{"compound": "Sr2CaWO6(110) slab", "space_group": "No. 87", "method": "G0W0@r²SCAN, with the vacuum from r²SCAN", "remark": "from the mean of two faces 0.9 eV apart; about 1.1 eV more on a face of like energy; the crystal distorts in a learned potential", "ionization energy (G0W0) [eV]": 6.70, "E_vac − E_CBM (G_0W_0) [eV]": 1.60}
{"compound": "K3PdHg2", "space_group": "No. 62", "method": "r2SCAN", "formation energy per atom [eV atom⁻¹]": -0.2}
{"compound": "Mo8Cr", "space_group": "I4/mmm", "method": "r²SCAN+rVV10", "largest atom-resolved magnetic moment [Bohr magnetons]": 1.22, "net magnetization [T]": 0.00, "magnitude of the spin polarization at the Fermi level [%]": 0.00, "energy gain of the FM state over the most stable alternative spin configuration [meV per magnetic atom]": -30}
{"compound": "La2MgO2Se2", "space_group": "No. 115", "method": "a fit to the RPA's screening (on r²SCAN's bands)", "inverse screening length μ [Å⁻¹]": 1.27}
{"compound": "LaMgI5", "space_group": "No. 63", "method": "HSE06", "calculated smallest direct band-gap energy Eg,dir [eV]": 2.77}
{"compound": "Ag8Au", "space_group": "I4/mmm", "method": "r²SCAN+rVV10", "B0 [GPa]": 119}
{"compound": "Y5GaSe4", "space_group": "No. 87", "method": "r2SCAN", "modulus of elasticity in shear [GPa]": 48, "Young's modulus E [GPa]": 118}
{"compound": "LaScSe3(100) slab", "space_group": "No. 62", "method": "r²SCAN+rVV10", "VBM depth below vacuum [eV]": 5.7}
{"compound": "CuZn2AlO4", "space_group": "No. 121", "method": "r2SCAN", "formation energy per atom [eV atom⁻¹]": -1.9}
{"compound": "Fe(SCN)2", "space_group": "No. 12", "method": "r²SCAN+rVV10", "formation energy per atom [eV atom⁻¹]": 0.1}
{"compound": "BaMg7Cd16Se16S8", "space_group": "Pm", "method": "HSEsol", "magnetization M [μB per atom]": 0.0}
{"compound": "NbSn2", "space_group": "Fddd", "system": "(011) surface", "method": "r2SCAN", "remark": "on (011), C next to Nb, H to Nb and Sn", "energy of dissociatively adsorbed CH4 with adjacent fragments, using the r²SCAN functional [eV]": 0.60}
{"compound": "Ba2CaTeO6", "space_group": "Fm-3m", "method": "r2SCAN", "formation energy per atom [eV atom⁻¹]": -2.6}
{"compound": "TaRu3", "space_group": "No. 221", "method": "r2SCAN", "formation energy per atom [eV atom⁻¹]": -0.2}
{"compound": "CsAsSe3", "space_group": "P21", "system": "neutral Se vacancy, Se-rich", "method": "r2SCAN", "ΔEf [eV]": 0.8}
{"compound": "K4BaI6", "space_group": "No. 63", "method": "HSE06", "calculated smallest direct band-gap energy Eg,dir [eV]": 4.75, "calculated electronic band gap Eg with SOC included [eV]": 4.32}